N adsorbed on free-standing monolayer 1T-ZrS₂ by HSE06 hybrid DFT (remark: the same atoms are lower as another defect; such sites, shapes and spins missed their lab check) => z(N) − z(outer atomic plane), charge state q = 0 0.83 Å, Bader charge of the N atom in charge state 0 -1.02 e, M_tot (spin only, q = -1) 0.0 Bohr magnetons, d(N–S) to the nearest neighbour at q = -1 1.65 Å, z(N) − z(outer atomic plane), charge state q = -1 0.73 Å, Bader charge of the N atom in charge state -1 -1.19 e